Q: What does r2SCAN meta-GGA give for Ba3CaPt (No. 76)?
A: The mean atomic volume is 51 Å³ per atom.

Task: estimate the r2SCAN meta-GGA result for Zr4TiSiSb2 (No. 140).
Answer: 4d orbital population per Zr atom (occupied states) 3.3, centroid of the occupied Zr 4d PDOS (EF = 0) -1.99 eV, 3d orbital population per Ti atom (occupied states) 3.0, centroid of the occupied Ti 3d PDOS (EF = 0) -1.40 eV, 3p orbital population per Si atom (occupied states) 2.9 and centroid of the occupied Si 3p PDOS (EF = 0) -3.40 eV

Task: estimate the r2SCAN meta-GGA result for La3Ru2Sn7 (Cmmm) (remark: metallic, and in good metals electrons carry most of the heat).
Answer: K/μ 2.35, speed of longitudinal sound waves 4.02 km s⁻¹, shear-wave speed cs 2.09 km s⁻¹, Debye velocity 2.34 km s⁻¹, characteristic Debye temperature Θ 236 K and κ_min 0.52 W/m·K

Task: estimate the r2SCAN meta-GGA result for Y4GaSeS2 (No. 10).
Answer: single-crystal elastic constant C46 23.5 GPa

Q: What does r2SCAN+rVV10 give for (C4H6O4)(CH4N2S)2 (No. 2)?
A: The 2p orbital population per C atom (occupied states) is 2.2, the centroid of the occupied C 2p PDOS (E_VBM = 0) is -6.04 eV, the 1s orbital population per H atom (occupied states) is 0.6, the centroid of the occupied H 1s PDOS (E_VBM = 0) is -6.79 eV, the 2p orbital population per O atom (occupied states) is 4.3 and the centroid of the occupied O 2p PDOS (E_VBM = 0) is -4.73 eV.

Task: estimate the r2SCAN meta-GGA result for AgAu3ZnGa (No. 11).
Answer: 4d orbital population per Ag atom (occupied states) 9.8, centroid of the occupied Ag 4d PDOS (EF = 0) -5.12 eV, 5d orbital population per Au atom (occupied states) 9.7, centroid of the occupied Au 5d PDOS (EF = 0) -4.81 eV, 3d orbital population per Zn atom (occupied states) 10 and centroid of the occupied Zn 3d PDOS (EF = 0) -7.70 eV

Q: What does r2SCAN meta-GGA give for ScAuAl (No. 190)?
A: The hyperbolic spectral bandwidth Δ(ħω) is 0.00 eV and the average interband ε₂ between 800 and 2500 nm is 32.

Task: estimate the r2SCAN+U+rVV10 shifted to the HSE06 gap result for Al2VBr8 (No. 15).
Answer: direct-transition absorption onset at α = 1 × 10⁴ cm⁻¹ 5.23 eV, calculated E_onset − Eg 0.93 eV, direct-transition absorption onset at α = 10 × 10⁴ cm⁻¹ 5.61 eV, α_direct at λ = 589 nm 0.00 per μm and η_max of an ideal 0.5 μm thick solar cell (direct transitions only) 0.0 %

Q: What does r2SCAN + SOC give for C7H8N6O2S (No. 2)?
A: The VB spin splitting is 0.00 meV, the VB spin-splitting coefficient α is 0.00 eV Å, the conduction-electron spin splitting is 0.00 meV and the coefficient α of the linear-in-k spin splitting in the conduction band is 0.00 eV Å.

Q: What does r2SCAN meta-GGA give for SrScPt2Ga2 (No. 164)?
A: The modulus of rigidity (G) is 31.0 GPa, the Young's modulus E is 83.3 GPa, the Poisson's ratio is 0.34, the density is 8.88 g/cm³, the bulk modulus under hydrostatic loading is 81.9 GPa and the universal anisotropy factor AU is 0.68.

Task: estimate the r2SCAN+U result for NaLiMnCl6 (No. 149).
Answer: shortest Mn–Cl bond length 2.30 angstrom, shortest Li–Cl bond length 2.50 angstrom and shortest Na–Cl bond length 2.83 angstrom

Q: What does r2SCAN+U give for Sr16V8O31 (No. 1)?
A: The mean atoms-in-molecules (AIM) basin volume for Sr is 16.4 Å^3, the mean atoms-in-molecules (AIM) basin volume for V is 7.2 Å^3 and the mean atoms-in-molecules (AIM) basin volume for O is 13.8 Å^3.

Task: estimate the r2SCAN meta-GGA result for Zr2Nb (No. 12).
Answer: E_f 0.1 eV per atom

Q: What does r2SCAN meta-GGA give for LaNbRh2Bi2 (Pmn21)?
A: The shortest Nb–Rh bond length is 2.44 angstrom, the shortest Rh–Bi bond length is 2.68 angstrom and the shortest La–Rh bond length is 2.95 angstrom.

Task: estimate the r2SCAN meta-GGA result for Sr2Pt2Zn (Immm).
Answer: single-crystal elastic constant C11 126 GPa, single-crystal elastic constant C12 64.0 GPa, single-crystal elastic constant C13 44.7 GPa, single-crystal elastic constant C22 132 GPa, single-crystal elastic constant C23 40.1 GPa and single-crystal elastic constant C33 105 GPa

Q: What does r2SCAN meta-GGA give for Cs2Au2Hg (No. 15)?
A: The mean atomic volume is 36 Å³ per atom.